Simulation summary

[DFT (r2SCAN)] monoclinic ZrTaW2C4 (P21/m), (001) surface, 9.0-Å-thick slab: average nearest-neighbor distance ⟨dNN⟩ = 2.127 angstrom, z_max − z_min of the slab's atomic positions = 6.810 angstrom, separation of the closest pair of atoms = 1.998 angstrom
[DFT (r2SCAN)] ThOsSi3 (I4mm), (100) surface, 6.3 Å film: average nearest-neighbor distance ⟨dNN⟩ = 2.500 angstrom, z_max − z_min of the slab's atomic positions = 4.381 angstrom, separation of the closest pair of atoms = 2.285 angstrom
[rVV10] Sb2Se3 (P21/c), sheet, 2 layers: average nearest-neighbor distance ⟨dNN⟩ = 2.647 angstrom, separation of the outermost nuclei along the surface normal = 8.373 angstrom, mean spacing of neighbouring layers = 5.150 angstrom
[hybrid DFT (HSE06)] orthorhombic GaAl2As3 (Pmn21), (100) surface, 12.1-Å-thick slab: average nearest-neighbor distance ⟨dNN⟩ = 2.441 angstrom, z_max − z_min of the slab's atomic positions = 10.52 angstrom, separation of the closest pair of atoms = 2.422 angstrom
[hybrid DFT (HSE06)] Ca3SnSe4 (P4/mmm), (110) surface, 14.7 Å film: average nearest-neighbor distance ⟨dNN⟩ = 2.913 angstrom, z_max − z_min of the slab's atomic positions = 11.96 angstrom, separation of the closest pair of atoms = 2.807 angstrom
[DFT (r2SCAN)] tetragonal CaPt2GeSi (P4/nmm), (100) surface, 6.4-Å-thick slab: average nearest-neighbor distance ⟨dNN⟩ = 2.551 angstrom, z_max − z_min of the slab's atomic positions = 4.664 angstrom, separation of the closest pair of atoms = 2.326 angstrom
[hybrid DFT (HSE06)] rhombohedral CsIBr2 (R-3m), (10-10) surface, 11.1-Å-thick slab: average nearest-neighbor distance ⟨dNN⟩ = 2.952 angstrom, z_max − z_min of the slab's atomic positions = 9.798 angstrom, separation of the closest pair of atoms = 2.631 angstrom
[DFT (r2SCAN)] orthorhombic LaFeAl4 (Pmma), (001) surface, 6.9-Å-thick slab: average nearest-neighbor distance ⟨dNN⟩ = 2.598 angstrom, z_max − z_min of the slab's atomic positions = 5.339 angstrom, separation of the closest pair of atoms = 2.354 angstrom